Computed values

zirconium nitride ZrN (P6_3/mmc), (0001) biaxial strain, ε∥ = -4.5%, ε⊥ = 0 / PET-OMat-S (machine-learned potential) (remark: without LO-TO splitting) / maximum zone-center phonon frequency (no LO-TO splitting): 689 cm^-1
B2 RuAl (Pm-3m), +2% uniaxial strain along [111] / DFT-PBEsol (remark: without LO-TO splitting) / maximum zone-center phonon frequency (no LO-TO splitting): 327 cm^-1
cadmium gold aluminum oxide CdAuAlO4 (R3m) / SevenNet-l3i5 (machine-learned potential) (remark: without LO-TO splitting) / maximum zone-center phonon frequency (no LO-TO splitting): 635 cm^-1
Hf2SnSiO8 (I-4m2) / SevenNet-l3i5 (machine-learned potential) (remark: without LO-TO splitting) / maximum zone-center phonon frequency (no LO-TO splitting): 912 cm^-1
yttrium gold phosphide YAu2P2 (I4/mmm) / SevenNet-l3i5 (machine-learned potential) (remark: without LO-TO splitting) / maximum zone-center phonon frequency (no LO-TO splitting): 341 cm^-1
Ge7Si (P3m1), -2.25% uniaxial strain along [11-20] / DFT-r2SCAN (remark: without LO-TO splitting) / maximum zone-center phonon frequency (no LO-TO splitting): 406 cm^-1
magnesium zinc oxide MgZn2O3 (R3) / DFT-PBEsol (remark: without LO-TO splitting) / maximum zone-center phonon frequency (no LO-TO splitting): 553 cm^-1
silver copper chloride AgCuCl2 (P3m1), P = 4 GPa / PET-OMAD-S (machine-learned potential) (remark: without LO-TO splitting) / maximum zone-center phonon frequency (no LO-TO splitting): 327 cm^-1
ordered Hf0.5Ti0.5S2 (P-4m2) / PET-OMat-S (machine-learned potential) (remark: without LO-TO splitting) / maximum zone-center phonon frequency (no LO-TO splitting): 383 cm^-1
GaNbO4 (P-4m2) / MACE-MPA-0 (machine-learned potential) (remark: without LO-TO splitting) / maximum zone-center phonon frequency (no LO-TO splitting): 656 cm^-1
Mg6Zn2PN (P4/mmm) / PET-OMat-S (machine-learned potential) (remark: without LO-TO splitting) / maximum zone-center phonon frequency (no LO-TO splitting): 650 cm^-1
L10 NiFe / DFT-PBEsol (remark: without LO-TO splitting) / maximum zone-center phonon frequency (no LO-TO splitting): 300 cm^-1
intermetallic AuPdSn2 (P-3m1) / PET-OMAD-S (machine-learned potential) (remark: without LO-TO splitting) / maximum zone-center phonon frequency (no LO-TO splitting): 192 cm^-1
ordered Ge0.375Si0.625 (Pmm2) / DFT-PBEsol (remark: without LO-TO splitting) / maximum zone-center phonon frequency (no LO-TO splitting): 487 cm^-1
hexagonal close-packed Ni, (11-20) biaxial strain, ε∥ = -2.4%, ε⊥ = 0 / DFT-PBEsol (remark: without LO-TO splitting) / maximum zone-center phonon frequency (no LO-TO splitting): 347 cm^-1
Ge2ZrTiO6 (Amm2) / MACE-MPA-0 (machine-learned potential) (remark: without LO-TO splitting) / maximum zone-center phonon frequency (no LO-TO splitting): 879 cm^-1
scandium barium copper oxide ScBa2Cu3O7 (Pmmm) / MACE-MPA-0 (machine-learned potential) (remark: without LO-TO splitting) / maximum zone-center phonon frequency (no LO-TO splitting): 617 cm^-1
B2 AgGd / DFT (LDA) (remark: without LO-TO splitting) / maximum zone-center phonon frequency (no LO-TO splitting): 113 cm^-1
KFe2S6 (Fd-3m) / MACE-MPA-0 (machine-learned potential) (remark: not the ground state; without LO-TO splitting) / maximum zone-center phonon frequency (no LO-TO splitting): 359 cm^-1
MgHgSe2 (R3m), +0.8% biaxial strain in the (0001) plane / DFT-PBE (remark: without LO-TO splitting) / maximum zone-center phonon frequency (no LO-TO splitting): 256 cm^-1
rock-salt TiN (Fm-3m), -4.5% biaxial strain in the (001) plane / PET-OMAD-S (machine-learned potential) (remark: without LO-TO splitting) / maximum zone-center phonon frequency (no LO-TO splitting): 672 cm^-1
intermetallic Ag2Cu2Al (Immm) / EAM (force field) (remark: without LO-TO splitting) / maximum zone-center phonon frequency (no LO-TO splitting): 264 cm^-1
InBN2 (P-4m2), uniaxial strain ε = +1.5% along [110] / PBE+D3(BJ) (remark: without LO-TO splitting) / maximum zone-center phonon frequency (no LO-TO splitting): 877 cm^-1
HfTiIr4 (F-43m) / PET-MAD-S 1.6 (machine-learned potential) (remark: without LO-TO splitting) / maximum zone-center phonon frequency (no LO-TO splitting): 294 cm^-1